DFT results

When the (010) surface of Nb3V5 in Cmmm, #65 (11.1 Å slab) is calculated with r²SCAN, the theoretical VBM–CBM gap is 0.00 eV.
We ran RS-DDH on Al3GaMg2O8 in R3m, #160 and found that its theoretical VBM–CBM gap is 6.71 eV.
We ran sX-LDA on the (100) surface of IrO4Ta in C2/m, #12 (11.9 Å slab) and found that its theoretical VBM–CBM gap is 2.48 eV.
When InN3O6Tl2 in C2, #5 is calculated with HSE, the theoretical VBM–CBM gap is 2.47 eV.